{"compound": "Pt₇SrBa₂B₂", "space_group": "C2/m", "system": "neutral B vacancy (V_B), calculated in a cell of 36 atoms", "method": "BEEF-vdW", "density of states within about 0.4 eV of the Fermi level [states/eV per atom]": 0.308}
{"compound": "FeSrO₂Cl", "space_group": "C2/m", "method": "CHGNet 0.3.0 (machine-learned potential)", "remark": "not the ground state", "lowest optical phonon at the zone centre (negative if imaginary) [cm⁻¹]": 60.55}
{"compound": "ordered ScAsS₀.₅Te₂.₅", "system": "freestanding sheet", "method": "PBEsol", "remark": "doubtful", "ionization potential [eV]": 4.80}
{"compound": "Mo₂NbS₂Se₄", "space_group": "Cm", "system": "freestanding sheet, layer number N = 1", "method": "r²SCAN", "density of states within about 0.2 eV of the Fermi level [states/eV per atom]": 0.448}
{"compound": "AlIn₂N₃", "space_group": "P3m1", "system": "neutral In vacancy (V_In) (site 3 of 4), 36-atom supercell, elemental reference states", "method": "r²SCAN", "defect formation energy [eV]": 6.23}
{"compound": "Zn₂TiO₄ (dizinc titanate)", "space_group": "Fd3̄m", "system": "neutral Ti on the Zn site (Ti_Zn), calculated in a cell of 28 atoms", "method": "MS-B86bl", "net spin moment of the cell [μB]": 2, "largest spin moment on one atom [μB]": 1.135}
{"compound": "PtIr₈", "space_group": "I4/mmm", "system": "(101) surface plane, t_film = 6.9 Å", "method": "PBEsol", "surface energy [J/m²]": 3.20}
{"compound": "TiZr₂C₃", "space_group": "I4/mmm", "system": "vanadium replacing Ti, 1-in-5 replacement", "method": "PBEsol", "density of states within about 0.4 eV of the Fermi level [states/eV per atom]": 0.207}
{"compound": "SnGe₁₁", "space_group": "C222", "system": "neutral Ge vacancy (V_Ge) (site 4 of 5), Sn-rich case, periodic cell with 24 atoms", "method": "LDA", "defect formation energy [eV]": 2.36}
{"compound": "FrLuS2", "space_group": "R-3m", "system": "(11-20) surface, 7.9 Å film", "method": "r²SCAN", "ionization potential [eV]": 4.30}
{"compound": "Zr₅BN₄", "space_group": "I4/m", "system": "Ta replacing Zr (Ta_Zr) (next to 1 B and 5 N), 1-in-15 replacement", "method": "r2SCAN+D3(BJ)-ATM", "substitution energy [eV]": 1.55}
{"compound": "La3Cu", "space_group": "Pnma", "method": "PET-OMat-S (machine-learned potential)", "shear modulus (Hill average) [GPa]": 10.53, "Young's modulus (Hill average) [GPa]": 28.19, "Poisson's ratio (Hill average)": 0.338}